First-principles data

Calculations on ScOCl (scandium oxide chloride) (R-3m) with HSE06 yield a calculated minimum direct energy gap of 5.96 eV.
Calculations on Ag3LiBr4 (Pm-3m) with HSE06 yield a calculated minimum direct energy gap of 4.03 eV.